Calculated properties

Formula, Space group, Case, Method, Remark, Result
second intermediate in the aqueous cleavage of the Al-O bond of Al(OH)2(H2O)-OSi(OH)3 (a cluster model of a silicate of Al) by H2PO4⁻, -, "3 further explicit waters, etchant at 1 mol/L, a path on which the metal first binds the new group; at this point: with the bond whole and a new group other than water on the metal", ωB97M-V/SMD//B3LYP-D4, -, Wiberg bond index of the Al–O bond to the leaving group 0.34; IAO net charge q(Al) of the central atom 1.49 e; leaving O atom charge (IAO) -0.89 e
hexagonal gallium mononitride, -, "N_i, net spin 1 μB at charge +2 and 2 μB at charge +1", HSE06 + one-dimensional multiphonon theory, "other routes probably dominate; such values missed their lab check badly, and real capture can be far faster", "direct nonradiative multiphonon electron capture cross section at T = 300 K, initial charge state +2 3.5e-22 cm²; direct nonradiative multiphonon electron capture cross section at T = 150 K, initial charge state +2 1.6e-23 cm²; direct nonradiative multiphonon electron capture cross section at T = 450 K, initial charge state +2 5.4e-21 cm²; direct multiphonon rate coefficient for electron capture at T = 300 K into the defect with initial charge q = +2 9.2e-15 cm³/s; local Arrhenius activation energy of the electron-capture cross-section σn at about 300 K, trap charge +2 before capture 0.16 eV"
amorphous In-Ga-Zn oxide (In:Ga:Zn = 1:3:2), -, "O atom (bonded to 2 Ga and 2 Zn; 3.80 Å from the defect) at interstitial H (charge -1; as H on metal; nearest metals In at 1.8 Å, Zn at 2.2 Å, Zn at 2.9 Å, Zn at 2.9 Å and Ga at 3.1 Å)", LAK on r2SCAN geometries, such values missed their lab check; a learned potential made the glass; usually not the lowest form at this charge; includes a lasting rearrangement of the glass, electric quadrupole coupling constant C_Q of the O-17 nucleus 3.85 MHz
"Hf(NMe2)4 adsorbed on amorphous Si2N2O with 1.7 NH2, 3.4 OH and 3.4 NH per nm²", -, "coverage 0.85 per nm², intact", r2SCAN+rVV10, "one small patch, and a learned potential made the glass; the surface is metastable, as it has a lower form", sum of the net atomic Bader charges over the adsorbate 0.14 e; adsorption-induced vacuum level shift -0.36 eV
clean (0001) facet of Ru, -, "reaction Hf(NO3)4 → HfN4O12* (with its ring open) at a full inhibitor layer of aniline (bound by aniline → C6H6N* + ½ H2; 1.9 per nm²), less one molecule per cell,, 1.57 nm² cell", optB88-vdW//r2SCAN+rVV10, "not checked against measurements; from a constrained structure, not a true saddle", apparent barrier (transition state vs. separated reactants) -3.70 eV
"amorphous WO3 with 4.1 OH per nm² (a model of tungsten's native oxide) versus methylated amorphous SiO2 (a model of SiOCH), with 2.8 Si-CH3 and 1.4 OH per nm²", -, "initial uptake of bis(ethylcyclopentadienyl)ruthenium after the inhibitor (dimethylamino)trimethylsilane (100 Pa; a layer with a one-molecule gap in each cell wherever it stays, which leaves SiOCH with none), precursor at 10 Pa", transition-state theory on optB88-vdW//r2SCAN+rVV10 (no better than guessing on published processes), "r2SCAN+rVV10 missed its lab check on sticking probabilities; first steps on ideal surfaces, not a film's selectivity; one patch of a glass that a learned potential made; the limits are for a further step that takes 1 s or no time; the slab may have a lower form; this approach missed its lab check on selectivity; uptake on SiOCH may be too high; uptake on oxidised W may be too low", lower limit of log10 of the uptake rate on oxidised W over that on SiOCH at 150 °C -10.7; log10(rox-W/r_SiOCH) upper bound (150 °C) -7.0
t-phase ZrO2 (space group P42/nmc) with 6.25 cation% Lu and 6.25 cation% Nb, -, "stress-free, one quasi-random Zr28Lu2Nb2O64 cell", r2SCAN+rVV10, -, CN_eff(Lu) 7.6; average length of bonds to Lu 2.275 angstrom; CN_eff(Zr) 6.7; average length of bonds to Zr 2.153 angstrom; CN_eff(Nb) 4.4; average length of bonds to Nb 1.929 angstrom
HfSiO4, I41/amd, "vacancy of Hf, charge -3, spin 1/2, about Cs symmetry, nucleus: Si with 4 O at 1.58 to 1.66 Å, 3.24 Å from the atom with the most spin", r2SCAN on HSE06 geometries, this charge is never the stable one; the isotropic part lacks core polarization, isotropic ²⁹Si hyperfine parameter A_iso 2.63 MHz; A_dip(²⁹Si) (A∥ = A_iso + 2A_dip) -0.26 MHz
cobalt monosilicide, "P213, No. 198", F_Si, RPBE + defect scattering theory, "not checked against measurements; only the initial slope, as a whole at.% may add far less; may not be converged with the cell's size; it's magnetic in only some functionals", residual resistivity per atomic percent in the dilute limit 931 μΩ cm per at.%
S at the asymmetric 52.2° grain boundary (3 -4 0)/(2 -11 10) (Σ75) in bcc W, -, "lowest arrangement found, 2.66 solute atoms per nm²", RPBE, not checked against measurements, "per-solute average segregation energy vs. the ground-state site in bulk W, negative if bound -3.10 eV"
"atomic N adsorbed on fluorinated rutile SnO2(110), with 4.7 terminal F and 4.7 bridging F per nm²", -, "coverage 0.78 per nm², reacted: NF (with F from the surface, on Sn)", rev-vdW-DF2//r2SCAN+rVV10, not checked against measurements; depends on the slab's thickness; other products may be lower, energy change on reactive adsorption of the gas-phase molecule (negative if exothermic) -1.03 eV
AlSb, F-43m, "Ga on Al's site, neutral", GGA-PBEsol, -, gallium–antimony distance for the 4 closest antimony neighbors 2.65 angstrom; longitudinal force constant ΦL(Ga–Sb) for the 4 Sb atoms nearest to Ga 4.8 eV/Å²
α-Al2O3, R-3c, "Zn on Al's site, charge 0, spin 1/2, about C1 symmetry, nucleus: O with 3 Al at 1.89 to 1.99 Å and 1 Zn at 2.08 Å, with the most spin", r2SCAN on HSE06 geometries, -, ¹⁷O quadrupole coupling constant -4.65 MHz; Voronoi spin population of the atom 0.273 electrons
ZB indium monophosphide, -, "Te_P, charge +1, no free-carrier scattering, 1e20 defects/cm³", HSE06 (partly with r2SCAN force constants) + T-matrix and Boltzmann transport, the same calculation in r2SCAN missed its lab check on dopants that give free carriers, κ_lat at 300 K with the defects modeled as pure mass disorder 35.7 W m-1 K-1
low-density amorphous InGaZnO4 (5.24 g/cm³), -, "Ga atom (neighbours O at 1.83, 1.84 and 1.89 Å; H at 1.59 Å; nearest metal Zn at 3.09 Å; 1.59 Å from the defect) at an O vacancy holding one H (charge -1; as H on metal; the missing O was bonded to 2 In, 1 Ga and 1 Zn; nearest metals Zn at 1.8 Å, Ga at 1.9 Å, In at 2.0 Å, In at 2.6 Å and In at 3.8 Å)", r²SCAN, "not checked against measurements; a learned potential made the glass; it may ionize in a larger cell; metals trap two of the electrons, and in HSE06 such forms are almost never as stable as charge +1; without the cell's charged background, about 0.2 eV higher per unit of positive charge; with the core hole its sign may differ", "initial-state contribution to the Ga 1s binding energy shift from the average over Ga atoms in the defect-free film -0.01 eV; initial-state contribution to the Ga 1s binding energy shift, referenced to the same atom with no defect present -0.09 eV"
adlayer of Cp on Si-terminated C54-TiSi2(111), -, 1.82 nm² cell, rev-vdW-DF2, lies above a mixture of thinner and denser layers in rev-vdW-DF2, Φ at 2.8 adsorbates per nm² 4.34 eV; mean atoms-in-molecules (Bader) net charge per adsorbate at 2.8 per square nanometre -0.58 e